DFT results

Crystal	Symmetry	Case	Theory	Remark	Result	experiment
AlTaO₄	Pc	in the ScTaO₄ lattice	DFT-LDA	without LO-TO splitting	maximum zone-center phonon frequency (no LO-TO splitting) 751 cm^-1	-
body-centered cubic Sn	-	-	GFN1-xTB (tight binding)	-	energy difference ΔE with respect to the P63/mmc phase -1140 meV per atom	-
cubic K₃Bi	-	-1% axial strain in the [110] direction	rev-vdW-DF2	-	calculated smallest direct gap 0.206 eV	-
ordered In₀.₂₅Al₀.₂₅Ga₀.₅As₀.₅P₀.₅	Pm	-	MACE-MPA-0 (machine-learned potential)	-	volume 23.6 Å³ per atom	-
ordered WSi₁.₅Ge₀.₅	Amm2	-	SCAN	-	calculated electronic band gap 0.00 eV	-
TaWMo₂Se₈	Pmm2	+0.75% (010) biaxial strain	GFN1-xTB (tight binding)	-	volume 19.4 Å³ per atom	-
Co₃Cu₃Sb₂	P4mm	-	PET-OMat-S (machine-learned potential)	-	incompressibility 124 GPa	-
WTiSe2Te2	P-6m2	+1% biaxial strain in the (0001) plane	PBE+rVV10L	doubtful: the average over energy may be far from the value at the Fermi level itself, and can even change the other way	D(E) averaged from about 0.2 eV below to about 0.2 eV above E_F 0.510 states/eV per atom	-
K₃Ca₂SbO₆	Fddd	+1.12% shear, axes [001] and [010]	DFT (PBEsol)	-	CBM effective mass 0.44 m_0	-
HfGeSi	P2	at 8 GPa	DFT (PBE)	doubtful	D(E) averaged from about 0.4 eV below to about 0.4 eV above E_F 0.309 states/eV per atom	-
NbMnCoGa	F-43m	-	SevenNet-l3i5 (machine-learned potential)	without LO-TO splitting	maximum zone-center phonon frequency (no LO-TO splitting) 224 cm^-1	-
ordered Sn₀.₁₂₅Si₀.₈₇₅	P4̄3m	+1% axial strain in the [110] direction	GFN1-xTB (tight binding)	without LO-TO splitting	maximum zone-center phonon frequency (no LO-TO splitting) 440 cm^-1	-
2H-WSe₂	-	+2% (0001) biaxial strain	rev-vdW-DF2	-	E_strained − E_unstrained 11.17 meV per atom; mean in-plane stress σ_∥ (positive = tensile) 4.133 GPa	-
ordered AgTa₀.₅Nb₀.₅O₃	R3̄	-	MACE-MPA-0+D3(BJ) (machine-learned potential)	-	elastic constant C44 63.54 GPa; VRH Poisson's ratio 0.330; polycrystalline longitudinal sound velocity 5.870 km s⁻¹; isotropic aggregate V_S 2.954 km s⁻¹; Debye temperature derived from elastic moduli 427.1 K	-
CoNiSnSi	P4mm	-	PBEsol+SOC	-	⟨v_F⟩ 3.459 10⁵ m/s	-
ordered WSe₀.₅Te₁.₅	-	2D slab, +3% in-plane uniaxial strain perpendicular to the shortest lattice vector	rev-vdW-DF2	doubtful	ionization potential 4.68 eV	-
Li2BrCl	Fd-3m	-	revPBE+D3(BJ)	doubtful: it includes the strain energy of another functional's geometry	energy relative to the P4/mmm ordering -5.945 meV per atom	-
YHf₂Zr	P6̄m2	0.5 GPa	LAK	-	volume 25.8 Å³ per atom	-
TiPb₂TaO₆	Fm3̄m	-	SevenNet-0 (machine-learned potential)	-	lowest zone-centre optic mode frequency (negative when imaginary) -58.85 cm^-1	-
TiMoS4	P-6m2	at 6 GPa	PBE+D3(BJ)	-	calculated electronic band gap 0.00 eV	-
ordered Zn₀.₂₅Hg₀.₇₅S₀.₇₅Te₀.₂₅	Pmm2	-	MACE-MPA-0 (machine-learned potential)	-	lowest zone-centre optic mode frequency (negative when imaginary) -140.1 cm^-1	-
VNb₂TaO₈	P2/m	-1.5% (100) biaxial strain	DFT (PBE)	-	volume 11.6 Å³ per atom	-
Be₃CdO₄	Pm	-1.5% (001) biaxial strain	DFT (PBEsol)	-	a 4.493 angstrom; lattice parameter b 2.777 angstrom; unit-cell edge length c 5.968 angstrom; crystallographic density D_x 4.537 g cm⁻³; mean nearest-neighbour distance 1.652 angstrom; distance from cadmium to the closest atom in its first coordination shell 2.150 angstrom	-
TiMoCu₆	Pmm2	-	DFT (PBEsol)	-	E_f 0.09 eV atom⁻¹	-
Y₂O₃	P3̄m1	in the Gd₂O₃ lattice	HSE06 hybrid DFT	-	calculated smallest direct gap 5.591 eV	unstrained Y2O3 (cubic, Ia-3): band gap = 5.6 eV
Zr6CN3	R3	-4.5% biaxial strain in the (0001) plane	PW91	-	D(E) averaged from about 0.2 eV below to about 0.2 eV above E_F 0.638 states/eV per atom	-
ordered AlSe₀.₇₅S₀.₂₅	P3m1	-	MACE-MPA-0+D3(BJ) (machine-learned potential)	-	E_f -0.71 eV atom⁻¹	-
InGa₂Bi₃	P3m1	+2.25% (101̄0) biaxial strain, out-of-plane dimension fixed	DFT (PBE)	-	D(E) averaged from about 0.2 eV below to about 0.2 eV above E_F 0.153 states/eV per atom; E_strained − E_unstrained 7.538 meV per atom; mean in-plane stress σ_∥ (positive = tensile) 1.614 GPa	-
Nb3ReS8	R3m	-	PBE+D3(BJ)	-	E_f -1.13 eV atom⁻¹	-
ordered In₀.₅Ga₀.₅N	Pmc2₁	-1.5% axial strain in the [010] direction	DFT (PBEsol)	-	volume 13.2 Å³ per atom	-
SnCdO2	P4mm	on the lattice of SnZnO2	DFT (PBEsol)	-	hole conductivity effective mass (directional harmonic mean) 0.799 m_0	-
TaTiSi	F4̄3m	-	DFT (PBEsol)	-	D(E) averaged from about 0.2 eV below to about 0.2 eV above E_F 1.088 states/eV per atom; ⟨v_F⟩ 3.140 10⁵ m/s; electron spin polarization in an energy window around E_F -34.82 %; largest local spin magnetic moment μ_spin 1.023 μB	-